Calculated properties

4H-silicon carbide, O–C defect pair (O_i–C_i), 4H polytype, charge +1, spin 1/2, about Cs symmetry, nucleus: C with 2 C at 1.44 to 1.48 Å and 1 Si at 1.72 Å, part of the defect and with the most spin by DD-PBE0 on HSE06 geometries -> ¹³C isotropic hyperfine parameter a_iso 47.4 MHz, axial component b of the carbon-13 hyperfine tensor (A∥ = a + 2b) 50.5 MHz, integrated spin magnetization in the atom's Voronoi volume 0.494 electrons
an interstitial H2 molecule in amorphous In-Ga-Zn oxide (In:Ga:Zn = 3:2:1), mean over sites beside voids by HSE06 + transition-state theory with r²SCAN prefactors (remark: a learned potential made the glass; not checked against measurements) -> log10 of the lowest-energy-barrier H2 hop rate per second at 100 °C (charge 0) -3.2, log10 of the lowest-energy-barrier H2 hop rate per second at 250 °C (charge 0) 1.2, log10 of the lowest-energy-barrier H2 hop rate per second at 400 °C (charge 0) 3.6
bare RuAl(110), surface Ru atom (bonded to 6 Al and 4 Ru, and to Ta and Cl of the adsorbate; 0.1 Å above the adsorbate-free surface's top heavy atom; one of 2 alike) beside reacted TaCl5 (split into Cl4Ta (on Al and Ru) and Cl (on Al and Ru)), coverage 1.00 per nm² by PBEsol ΔSCF on r²SCAN+rVV10 geometries (remark: its lab check passed, but had no case like this; its calibration, in a metal, may not carry over; other products may be lower) -> EB(Ru 3d5/2) (EF = 0, calibrated to one experimental line) 279.18 eV
BH2N(C(CH3)(NCH3))(CH3)* → Me-amd* + BH2* on the Cu(111) surface, Me-amd: N,N'-dimethylacetamidinate by r²SCAN+rVV10//rev-vdW-DF2 (remark: the same calculation in rev-vdW-DF2 missed its lab check) -> activation energy (Ea) relative to the adsorbed reactant state 1.11 eV, ETS relative to the gas-phase reactant -0.62 eV